Calculated properties

Mn₂RhVSe₈ (P-1) | rev-vdW-DF2 | density 6.204 g/cm³ | mean distance to the nearest neighbour 2.470 Å | lattice constant a 6.633 Å | lattice constant b 6.666 Å | lattice constant c 6.954 Å | mean distance from Rh to its 6 nearest neighbours 2.503 Å
BaCaSn (Pnma) | PET-OMat-S (machine-learned potential) | formation energy -0.68 eV/atom
Zn₂Ni₄La (I4/mmm), (101) surface plane, 11.7 Å slab | HSE06 (remark: doubtful: it includes the strain energy of another functional's geometry) | surface energy 1.41 J/m2
ordered In₀.₂₅Al₀.₅Ga₀.₂₅As₀.₅Sb₀.₅ (Cm) | PET-OMat-S (machine-learned potential) | bulk modulus 50 GPa
In₂MnZr₆ (P-62m) | r2SCAN | formation energy -0.21 eV/atom
W₂Ta₃N₅ (P-6m2), neutral V(N) (site 3 of 3), 40-atom supercell, elemental reference states | PET-OMAD-S (machine-learned potential) | formation energy 3.68 eV
Cd3Zn3S4Se2 (C2), (100) surface, 6.0 Å film | PBEsol | electron affinity 3.89 eV
USiSe (I4/mmm), neutral Seᵢ, supercell size: 30 atoms | PBEsol | density of states within about 0.4 eV of the Fermi level 1.756 states/eV per atom | spin polarisation near the Fermi level 67.96 % | net spin moment of the cell 19.48 μB | largest spin moment on one atom 1.798 μB
MgY4Zn2Al (R-3m) | r2SCAN | volume 24.1 Å³/atom
Sc4CoCu3 (P4/mmm), (110) surface, 8.9 Å film | PBEsol | work function 3.59 eV
Zn₄AgAu₅ (P4/mmm), Mg(Zn) (8-fold site), 1 in every 16 substituted | r2SCAN | substitution energy -0.81 eV
BaSr2IrO6 (C2/m) | HSE06 | density 6.301 g/cm³ | mean distance to the nearest neighbour 2.109 Å | lattice constant a 10.20 Å | lattice constant b 5.980 Å | lattice constant c 6.100 Å | β of the conventional cell 121.7 °
Cu2AsSe2S (Cmc21) | HSE06 (remark: doubtful: it includes the strain energy of another functional's geometry) | formation energy -0.17 eV/atom
Cr₂CaBa₂O₆ (I4/mmm), neutral V(Cr), supercell size: 44 atoms | HISS (remark: doubtful) | calculated widest gap near the Fermi level 1.704 eV
Rh2AgSn2 (P4/mbm) | PBEsol | elastic constant C33 214.4 GPa | elastic constant C44 64.51 GPa | Poisson's ratio (Hill average) 0.350 | longitudinal speed of sound in a polycrystal 4.622 km/s | transverse speed of sound in a polycrystal 2.220 km/s | elastic Debye temperature 287.3 K
InSrP (P4/nmm), (100) surface plane, 10.7 Å slab | PET-OMat-S (machine-learned potential) | surface energy 0.64 J/m2
BiPd₇Te₂ (I4/mmm), (100) surface plane, 8.7 Å slab | r2SCAN | calculated band gap 0.00 eV
InZn₅Zr₆ (Immm) | PBEsol | density of states within about 0.4 eV of the Fermi level 0.760 states/eV per atom | shear modulus (Hill average) 39.24 GPa | Young's modulus (Hill average) 105.3 GPa | Poisson's ratio (Hill average) 0.342 | longitudinal speed of sound in a polycrystal 4.683 km/s | transverse speed of sound in a polycrystal 2.296 km/s
TiHfN₂O (I4mm), vanadium substitutional on Ti, 1 in every 5 substituted | HSE06 (remark: doubtful: it includes the strain energy of another functional's geometry) | substitution energy 1.72 eV
PtZr₂Si₂ (Immm), neutral Zr(Si), 35-atom supercell, elemental reference states | HSE06 (remark: doubtful: it includes the strain energy of another functional's geometry) | formation energy 3.60 eV
cinnabar-type HgSe, Ir(Hg), 1 in every 12 substituted | HSE06+D3(BJ) (remark: doubtful: it includes the strain energy of another functional's geometry) | substitution energy 1.37 eV
Mo₄VTa₅ (P4/mmm) | PBEsol | elastic constant C33 374.8 GPa | elastic constant C44 62.32 GPa | Poisson's ratio (Hill average) 0.348 | longitudinal speed of sound in a polycrystal 4.984 km/s | transverse speed of sound in a polycrystal 2.406 km/s | elastic Debye temperature 318.7 K
AsP₃ (Cm), freestanding sheet, 1L nanosheet | MVS | calculated smallest direct gap 2.319 eV
CoTa₅ (C2/m), (100) surface plane, 14.4 Å slab | PBEsol | density of states within about 0.2 eV of the Fermi level 1.071 states/eV per atom